compound  symmetry  system  functional  lattice constant a [Å]  lattice parameter b [Å]  c [Å]  density [g/cm³]  mean nearest-neighbor separation [Å]  angle β between the conventional lattice vectors a and c [deg]
KLiMnO2  C2/m, No. 12  in the ferromagnetic phase  DFT-PBEsol  10.86  3.407  8.283  3.325  2.153  119.9